Computed values

At the DFT-r2SCAN level, indium arsenide (InAs) in F-43m, cubic (in compression along [100], other stresses relaxed) shows a compressive load per unit instantaneous area at 24% axial shortening of 5.72 GPa, a compressive load per unit instantaneous area at 26% axial shortening of 5.75 GPa, a compressive load per unit instantaneous area at 28% axial shortening of 5.72 GPa and a compressive load per unit instantaneous area at 30% axial shortening of 5.67 GPa. According to DFT-r2SCAN, tungsten carbide (WC) in P-6m2, hexagonal (WC-type structure, in compression along [0001], other stresses relaxed) has a compressive load per unit instantaneous area at 12% axial shortening of 150.7 GPa, a compressive load per unit instantaneous area at 14% axial shortening of 183.1 GPa, a compressive load per unit instantaneous area at 16% axial shortening of 215.1 GPa, a compressive load per unit instantaneous area at 18% axial shortening of 237.3 GPa, a compressive load per unit instantaneous area at 19% axial shortening of 234.0 GPa and a compressive load per unit instantaneous area at 20% axial shortening of 226.8 GPa. At the DFT-r2SCAN level, niobium nitride (NbN) in Fm-3m, cubic (in compression along [100], other stresses relaxed) (remark: in r2SCAN the structure is unstable, or nearly so, even before it's strained) shows a compressive load per unit instantaneous area at 12% axial shortening of 145.6 GPa, a compressive load per unit instantaneous area at 14% axial shortening of 188.1 GPa, a compressive load per unit instantaneous area at 16% axial shortening of 238.1 GPa, a compressive load per unit instantaneous area at 18% axial shortening of 289.7 GPa, a compressive load per unit instantaneous area at 20% axial shortening of 347.0 GPa and a compressive load per unit instantaneous area at 22% axial shortening of 406.3 GPa.